Simulation summary

Task: estimate the WC result for Li2CuRh3S6 (R-3).
Answer: average volume per atom 15.2 Å³/atom

Task: estimate the MACE-MPA-0 (machine-learned potential) result for Ti6BP2 (P-62m).
Answer: elastic tensor component C44 117.9 GPa, νH 0.258, longitudinal acoustic velocity (polycrystalline average) 7.804 km/s, isotropic aggregate VS 4.455 km/s and ΘD (elastic) 613.4 K

Q: What does DFT-PBEsol give for Ti4GaB2S (P-6m2) (remark: without LO-TO splitting)?
A: The highest optical phonon frequency at Γ is 607 cm-1.

Task: estimate the HSE12s result for monoclinic Na2BiInS4 (No. 10) (keeping the Na2BiInSe4 lattice).
Answer: computed smallest valence-to-conduction band gap at the same k-point 2.573 eV

Q: What does rev-vdW-DF2 give for BaAgGaGe2 (I-4m2)?
A: The density of states within about 0.2 eV of the Fermi energy is 0.306 states/eV per atom.

Task: estimate the DFT (r2SCAN) result for tetragonal BaRhSnGe2 (No. 107).
Answer: formation enthalpy -0.59 eV per atom

Q: What does BEEF-vdW give for orthorhombic GaAl2B2N5 (No. 44)?
A: The directional harmonic mean hole mass ⟨1/mh*⟩⁻¹ is 0.979 m_0.

Q: What does DFT-PBEsol give for LuCoIn5 (P4/mmm) (remark: without LO-TO splitting)?
A: The highest optical phonon frequency at Γ is 205 cm-1.